DFT results

Compound, Space group, System, expt., Theory, Remark, E_vac − E_F [eV]
rhombohedral Bi, R-3m, "(0001) surface, 11.6 Å film", "Bi (α-As type, R-3m): work function = 4.3 eV", DFT (PBE), -, 3.95
BBeTi, P-6m2, "(11-20) surface, 9.8 Å film", -, DFT (PBEsol), -, 4.34
NbO4V, I41md, "(110) surface, 9.4 Å film", -, r2SCAN meta-GGA, -, 5.75
FeNi, -, "thin film exposing the (110) face, about 10 Å thick, with Al for the outermost Fe", -, WC, -, 4.47
MoW5, Cmmm, "(010) surface, 4.5 Å film", -, DFT (PBE), -, 4.57
As2Ge3P4Si3, -, "Sn at the As position (next to 2 Ge and 1 Si) in a sheet, 1 in 6", -, DFT (PBEsol), doubtful, 5.19
CoCu2Ti, P4mm, "(110) surface, 6.4 Å film", -, DFT (PBEsol), -, 4.71
4Hb-TaSe2, P63/mmc, "sheet, 1 layer", -, r2SCAN meta-GGA, -, 4.74
PW, I41md, "(110) surface, 5.7 Å film", -, DFT (PBEsol), -, 4.73
Al2BeNi3, -, "thin film exposing the (010) face, about 12 Å thick ({110} on the underlying cubic axes), with In for the outermost Al", -, DFT (PBEsol), -, 4.05
B4Fe2Mo, Immm, "(001) surface, 18.8 Å film", -, DFT (PBEsol), -, 4.67
FePd, R-3m, "(11-20) surface, 4.0 Å film", -, DFT (PBE), -, 4.49
In, R-3m, "(10-11) surface, 11.5 Å film", "In (tetragonal, I4/mmm): work function = 4.12 eV", DFT (PBE), -, 3.74
CuZn, R-3m, "(11-20) surface, 3.9 Å film", -, DFT (PBE), -, 3.96
BRh, P63/mmc, "(10-10) surface, 5.8 Å film", -, r2SCAN meta-GGA, -, 4.38
9R Li, R-3m, "(11-20) surface, 7.7 Å film", "Li (phase not stated): work function = 2.9 eV (polycrystal, flagged as not well substantiated, field emission)", vdW-DF-cx, -, 2.25